First-principles data

At the DFT-r2SCAN level, the (331) surface of Ti2WNi (space group Fm-3m) (no spin) shows a surface energy per unit area of 2.67 J m-2.
According to DFT-r2SCAN, ScTiO₃(021) (space group Pnma) has a surface energy per unit area of 1.40 J m-2.
At the DFT-PBEsol level, Pt₂SnSi(102) (space group P2₁/m) (remark: perhaps lowered by a distortion) shows a surface energy per unit area of 1.02 J m-2.
At the DFT-r2SCAN level, the (02-21) surface of Ca2BiTaO6 (space group R3) (remark: perhaps lowered by a distortion) shows a surface energy per unit area of 1.06 J m-2.
At the DFT-r2SCAN level, Cu₄Mo₅O₁₇(100) (space group P1̄) shows a surface energy per unit area of 0.36 J m-2.
According to DFT-r2SCAN, the (21-32) surface of BaPt2Au3 (space group P6/mmm) has a surface energy per unit area of 1.11 J m-2.
According to r²SCAN+D4, GeSi₄Cl₂(011̄2) (space group P3̄m1) has a surface energy per unit area of 0.85 J m-2.
According to DFT-r2SCAN, LaP(101̄2) (space group P6₃/mmc) has a surface energy per unit area of 0.90 J m-2.
At the DFT-r2SCAN level, the (110) surface of MnPtSb (space group F-43m) shows a surface energy per unit area of 1.12 J m-2.
According to r²SCAN+rVV10, Tl₂WO₄(010) (space group Fddd) has a surface energy per unit area of 0.18 J m-2.
According to DFT-r2SCAN, Pd₅Pb₃(012) (space group Pmma) has a surface energy per unit area of 0.86 J m-2.
At the r²SCAN+rVV10 level, the (100) surface of CsB2C4N (space group Amm2) shows a surface energy per unit area of 0.35 J m-2.
According to DFT-r2SCAN, the (011) surface of Al3BC3 (space group Imm2) (remark: perhaps lowered by a distortion) has a surface energy per unit area of 1.78 J m-2.
At the r²SCAN+rVV10 level, SnGe₉(101) (space group I4̄) shows a surface energy per unit area of 1.20 J m-2.
According to DFT-r2SCAN, Co₈Si(110) (space group I4/mmm) has a surface energy per unit area of 2.15 J m-2.
According to DFT-r2SCAN, InGa₁₅As₁₆(101̄0) (space group P3m1) has a surface energy per unit area of 0.59 J m-2.
At the DFT-r2SCAN level, ScRh₂Sb(112) (space group I4/mmm) shows a surface energy per unit area of 1.08 J m-2.
At the DFT-r2SCAN level, Pd₆PtAu₂Hg₉(001) (space group Cmmm) shows a surface energy per unit area of 0.74 J m-2.
According to DFT-r2SCAN, Zr₄W₃Mo₃Re₂(112̄3) (space group P6̄m2) has a surface energy per unit area of 3.03 J m-2.
According to r²SCAN+rVV10, CsPt₃In₅Ga(001) (space group Pmmn) has a surface energy per unit area of 0.12 J m-2.
According to DFT-r2SCAN, LaScO₃(022̄1) (space group R3c) has a surface energy per unit area of 1.43 J m-2.
At the DFT-r2SCAN level, Na₂Sn₂W₃O₁₂(111) (space group I2₁3) (remark: perhaps lowered by a distortion) shows a surface energy per unit area of 0.37 J m-2.
According to r²SCAN+rVV10, MoRe₁₆OsAs₄₂(310) (space group Cm) has a surface energy per unit area of 1.32 J m-2.
At the DFT-r2SCAN level, MgAl₂GeAs₄(102) (space group I4̄2m) shows a surface energy per unit area of 0.76 J m-2.